r2SCAN meta-GGA gives AlCo in Pm-3m (compression ∥ [111], all other σ_ij = 0) a compressive true stress σ_true at 0.8% compressive strain of 3.22 GPa, a compressive true stress σ_true at 2% compressive strain of 8.50 GPa, a compressive true stress σ_true at 4% compressive strain of 18.6 GPa, a compressive true stress σ_true at 6% compressive strain of 30.5 GPa, a compressive true stress σ_true at 8% compressive strain of 44.3 GPa and a compressive true stress σ_true at 10% compressive strain of 60.5 GPa.